* w-AlN, yttrium–zinc defect pair (Y_Al–Zn_Al), charge 0, spin 1/2, about Cs symmetry, nucleus: N with 3 Al at 1.85 to 1.87 Å and 1 Zn at 1.97 Å, 3.08 Å from the atom with the most spin, mean of 2 alike: HSE06 isotropic ¹⁴N hfcc 3.48 MHz, ¹⁴N dipolar HFCC A_dip (A∥ = A_iso + 2A_dip) 3.72 MHz, ¹⁴N nuclear quadrupole coupling constant 0.91 MHz, EFG asymmetry parameter η 0.37, integrated spin magnetization in the atom's Voronoi volume 0.069 electrons, s contribution to the site's PAW-sphere spin magnetisation 0.002 electrons
* N dangling bond + H, backed by two Si, near the interface of Si3N4 on polar Al0.25Ga0.75N faces, 2.8 Å into amorphous Si3N4 from interface 1 (metal-polar Al0.25Ga0.75N(0001)/Si3N4): HISS (remark: one site in one model; a lower structure may be missing; not checked against measurements) ΔE(passivation) with H2 molecules as the source or sink of atoms, for εF at midgap in Al0.25Ga0.75N (negative values exothermic) -2.31 eV
* non-defective Hf-O bond near the HfO2-on-GaN(0001) interface, 1.4 Å into the amorphous HfO2 from interface 1, the Ga face, (0001), of GaN against HfO2, total charge 0, reaction: among the atoms of Hf-O + H2, a step that breaks H-H and forms O-H, Hf-H and Hf-H: r2SCAN+rVV10 (remark: one path at one site in one model; a more direct path may be much lower; not checked against measurements) transition-state energy relative to the isolated neutral site and gas-phase H2 2.00 eV
* Ti-site Bi in amorphous TiB2, average over sites: r2SCAN (remark: not checked against measurements; a learned potential made the glass) E_f of the substitutional defect relative to bulk Bi and bulk Ti 6.24 eV
* a-InGaZnO (In:Ga:Zn = 2:1:3), O atom (bonded to 3 In; to 3 In and 1 Zn without the defect; 2.45 Å from the defect) at an O vacancy (charge +2; the missing O was bonded to 3 In and 1 Zn; nearest metals In at 2.1 Å, In at 2.4 Å, In at 2.7 Å, Zn at 2.8 Å and Zn at 3.4 Å): r2SCAN (remark: such values missed their lab check; a learned potential made the glass; includes a lasting rearrangement of the glass) electric quadrupole coupling constant C_Q of the O-17 nucleus 3.68 MHz, EFG asymmetry parameter η 0.55
* zero-bias MIM junction of FE ZrO2(001) (Pca2_1) with Mo(110) on both sides, 8 cation planes thick, bcc Mo strained to fit the film, abrupt single-domain model, polarization counted from cubic fluorite, with 1/2 O added for each outermost cation at its top interface, polarized away from the top interface, at the interface that the polarization points away from: r2SCAN+rVV10 (remark: not checked against measurements) area-normalised count of contacts from film oxygen to electrode molybdenum 27.5 per nm², shortest O(film)–Mo(electrode) distance 2.06 Å, ⟨d⟩ of O(film)–Mo(electrode) contacts 2.17 Å, area-normalised count of contacts from film zirconium to electrode molybdenum 22.5 per nm², shortest Zr(film)–Mo(electrode) distance 3.03 Å, ⟨d⟩ of Zr(film)–Mo(electrode) contacts 3.53 Å
* amorphous In-Zn oxide (In:Zn = 1:3), Zn atom (neighbours O at 1.96, 2.08, 2.09 and 2.22 Å; H at 1.88 Å; nearest metal Zn at 2.96 Å; 1.88 Å from the defect) at an O vacancy holding one H (charge +1; as H on metal; the missing O was bonded to 4 Zn; nearest metals Zn at 1.9 Å, Zn at 2.0 Å, Zn at 2.0 Å, Zn at 3.0 Å and Zn at 3.5 Å): LAK ΔSCF on r2SCAN geometries (remark: not checked against measurements; a learned potential made the glass; without the cell's charged background, about 0.2 eV higher per unit of positive charge) Zn 2p core-level shift (CLS) from the mean Zn binding energy in the pristine film 0.27 eV
* wurtzite GaN (P63mc), P on N's site next to a vacancy of N, charge 0, Cs symmetry, local vibrational mode: the 2nd highest of 3, mainly a stretch of Ga-P, in a phonon gap: RPBE at r2SCAN's lattice (remark: its lab check passed, but had no case like this) ν_harm 445 cm-1
* InAl3As4 (P-43m), K on In's site, an ordered alloy: DD-RSH-CAM nearest-neighbour K–As distance, charge state +2 2.96 Å, off-centre displacement of the K atom at charge +2 0.92 Å, nearest-neighbour K–As distance, charge state +1 2.94 Å, off-centre displacement of the K atom at charge +1 0.71 Å, nearest-neighbour K–As distance, charge state 0 2.88 Å, off-centre displacement of the K atom at charge 0 0.72 Å
* a-InGaZnO (In:Ga:Zn = 2:1:2), O atom (bonded to 1 In and 3 Zn; 3.38 Å from the defect) at an O vacancy (charge +2; the missing O was bonded to 1 In, 1 Ga and 1 Zn; nearest metals Zn at 2.7 Å, Zn at 2.7 Å, Ga at 2.8 Å, In at 3.1 Å and Ga at 3.6 Å): r2SCAN (remark: not checked against measurements; a learned potential made the glass; includes a lasting rearrangement of the glass; without the cell's charged background, about 0.2 eV higher per unit of positive charge; with the core hole its sign may differ) initial-state O 1s core-level shift (CLS) from the mean O binding energy in the defect-free film 0.31 eV, ΔEB(O 1s, initial state) with respect to the same site in the defect-free cell 0.13 eV
* bare monoclinic HfO2(-111), C atom (in C4H10Ga; bonded to 2 H, C and Ga; one of 2 alike) of the adsorbed product of the step GaEt3 → GaEt2* + Et*, coverage 0.76 per nm²: HSE06 ΔSCF on r2SCAN+rVV10 geometries (remark: not checked against measurements; the product may have lower forms) C 1s BE shift from C bonded to 2 H, C and Ga in gaseous GaEt3 -0.47 eV
* θ_O = 0.5 ML on Mo(110), threefold hollow sites, (2×1), band of the rock of CH3 bonded to Si (mixed with the antisymmetric Si-C stretch of CH3 bonded to Si; the 2nd highest in wavenumber of 3 such; 2 modes per cell) at the reacting site after the step SiMe3(NMe2) → SiMe3* + NMe2*, lateral cell size 1.1 nm²: PBEsol (remark: not checked against measurements; the product may have lower forms) out-of-plane IR intensity per cell 18 km/mol
* Co(CH3C(O)CC(CH3)O)(acac)2 adsorbed on Co/Si-terminated CoSi2(110), acac: acetylacetonate: rev-vdW-DF2 (remark: this method missed its lab check; some starts fell apart, so it may be short-lived) formation energy relative to Co(s), CH4(g), H2O(g) and H2(g) 13.23 eV
* CH3–Si(111) with 100% coverage of the atop sites, surface C atom (bonded to 3 H, and to F of the adsorbate; 3.1 Å above the adsorbate-free surface's top heavy atom) beside reacted XeF2 (split into Xe (with no bond to the surface), CH3F (with CH3 from the slab, with no bond to the surface) and F (on Si)), surface concentration Γ = 0.87 nm⁻²: r2SCAN ΔSCF on r2SCAN+rVV10 geometries (remark: its lab check passed, but had no case like this; other products may be lower; less sure, as electrons probably drifted into a level that the hole pulls down) binding energy Eb of the carbon 1s level with respect to the vacuum level of the surface without adsorbates (calibrated to one measured line) 292.03 eV
* α-Al2O3 (R-3c, #167), fluorine–hafnium defect pair (F_O–Hf_Al), ground-state configuration in each charge state: DD-r2SCAN (remark: the supercell may bias an open shell's anisotropy; not checked against measurements) slope of defect formation energy vs. (001) biaxial tensile strain, charge state +1, Fermi level at VBM -218 meV/%, strain derivative of the defect formation energy for uniaxial stress along [100] (tensile strain positive), charge state +1, EF at the VBM, minimum over defect orientations -133 meV/%, strain coefficient of the formation energy (tension positive) for uniaxial loading along [100] with free lateral relaxation, most positive over orientations, charge +1, Fermi level at EV -35 meV/%
* oxidative attack of Br2 on the Ga–As bond of the GaCl2(H2O)–AsH2 cluster model of GaAs in water, 3 additional explicit water molecules, 1 M etchant, stepwise oxidation: r2SCAN-D4/SMD//B3LYP-D4 (remark: this method missed its lab check; in ωB97M-V/SMD it lies below a neighboring minimum, so is no barrier from that side; includes the metal's uptake of water; the metal may hold too few waters) G_rel(TS2) at 25 °C (Ga–As bond rupture, isolated reactants = 0) -160.6 kJ mol⁻¹